Calculations on Mo-doped β-Ga2O3 (C2/m, 1.67% of Ga sites substituted, 6.3×10²⁰ cm⁻³) (periodic array of neutral dopants, site beside 6 O, at the undoped r2SCAN lattice, no spin-orbit coupling) with TASK on r2SCAN geometries (remark: not checked against measurements) yield a mean energy of the minority-spin Mo d level in the conduction band (above the valence band edge) of 6.42 eV, a bottom of the minority-spin Mo d level in the conduction band (above the valence band edge) of 6.16 eV, a top of the minority-spin Mo d level in the conduction band (above the valence band edge) of 6.69 eV, an electron filling of the minority-spin molybdenum d level within the conduction band of 0.0 % and a share on Mo of the minority-spin Mo d level in the conduction band of 61 %.

Calculations on molybdenum-doped SnO2 (space group P42/mnm) with 4.17% of the tin substituted (1.1×10²¹ dopant atoms/cm³) (periodic array of neutral dopants, at the undoped r2SCAN lattice, no spin-orbit coupling) with DFT (r2SCAN) (remark: not checked against measurements; dopant states pin the Fermi level, so the carrier count is an estimate) yield a mean energy of the minority-spin Mo d level in the conduction band (above the valence band edge) of 3.89 eV, a bottom of the minority-spin Mo d level in the conduction band (above the valence band edge) of 3.53 eV, a top of the minority-spin Mo d level in the conduction band (above the valence band edge) of 4.45 eV, an electron filling of the minority-spin molybdenum d level within the conduction band of 0.0 % and a share on Mo of the minority-spin Mo d level in the conduction band of 68 %.